Simulation summary

At the r2SCAN meta-GGA level, a hcp ruthenium(101̄2) slab (space group #194) shows a γ_surf of 3.34 J m-2.

According to r2SCAN+D4, Cd₃Br₂ (space group #70) has a calculated band-gap energy of 1.18 eV.

According to r2SCAN meta-GGA, Fe₈In₂Sn (space group #12) has a formation energy from the elements of 0.11 eV per atom.

According to Boltzmann equation in the hybrid HSE06, with La's mass set to 45, lanthanum chromium borate (space group #155) (temperature: 300, mass of: La, mass: 45.0) has a mean relative phonon linewidth at 300 K (BTE, HSE06, one element's mass changed) of 0.90 %, a relative coherence contribution to the lattice thermal conductivity at 300 K (BTE, HSE06, mass of one element modified) of 4.00 %, a four-phonon scattering fraction for heat-carrying phonons at 300 K (BTE, HSE06, one element's mass changed) of 14.0 % and a MFP above which phonons carry half of the heat at 300 K (HSE06 Boltzmann transport, mass of one element altered) of 35.6 nm.

According to the Boltzmann equation for a metal (on r2SCAN's electron-phonon coupling, with PBEsol's spin-orbit correction), Zr₆PtSb₂ (space group #189) has an electron MFP at 300 K (r²SCAN, incl. SOC correction if any) of 4.2 nm, a phonon-limited electrical resistivity at 300 K (r2SCAN, including any spin-orbit correction) of 48.65 uOhm cm, an electrical resistivity of a square nanowire 8 nm wide at 300 K (r2SCAN, with any SOC correction) of 25.4 uOhm cm, a Drude relaxation time at 300 K (r2SCAN, with any spin-orbit correction) of 9.9 fs, a ratio of the largest to the smallest principal resistivity of 6.60 and an intrinsic (phonon-limited) resistivity along the easy transport direction at 300 K of 21.13 uOhm cm.

At the r2SCAN meta-GGA level, a ScReAl(011) slab (space group #74) shows a vacuum work function of 3.55 eV.

According to HSE06 hybrid DFT, Ba₂CuO₂Cl (space group #166) has a calculated direct gap E_g^dir of 3.95 eV, a D_calc of 4.47 g cm⁻³ and a signed distance to the hull of all other phases (positive above) of -71 meV atom⁻¹.

According to HSE06 hybrid DFT, wolframite-type scandium tantalate has a phonon thermal conductivity along a at 300 K from the BTE with HSE06 force constants of 9.94 W/m-K, a κ_ph,b (300 K, HSE06 BTE) of 7.02 W/m-K, a HSE06 κ_ph(300 K) along the crystallographic c axis from the Peierls–Boltzmann equation of 12.05 W/m-K, a phonon mean-free-path at a normalised accumulated thermal conductivity of 0.5 at 300 K (Peierls–Boltzmann equation, HSE06) of 41.8 nm, a Tr(κ_L)/3 of the isotope-pure crystal at 300 K from the phonon Boltzmann equation with HSE06 of 9.68 W/m-K and a HSE06-BTE ratio of four-phonon to total scattering for heat-conducting modes at T = 300 K of 3.2 %.

According to r2SCAN meta-GGA, HgCd₂S₃ (space group #9) has a modulus of elasticity in shear of 16 GPa and a tensile modulus of 45 GPa.

According to r2SCAN meta-GGA, AgZn₂InTe₄ (space group #121) has a calculated Kane energy at the minimum direct band gap of 7.53 eV.

At the Boltzmann equation in the hybrid HSE06 level, Cu₆ZnFe₂Ge₃S₁₂ (space group #82) (temperature: 300) shows a HSE06 mean relative line width of the phonon modes at 300 K from the Peierls-Boltzmann equation of 3.46 %.

According to r2SCAN+rVV10, RbLiCdTe2 (space group I-4m2) has a mean atomic volume of 31.7 Å³ per atom.